Computed values

r²SCAN run on La4PtZn2Pd (Pmm2), on the lattice of La4PtNi2Pd finished: mean distance to the nearest neighbour = 2.902 Å, mean distance from the Zn site to its 9 nearest neighbours = 3.006 Å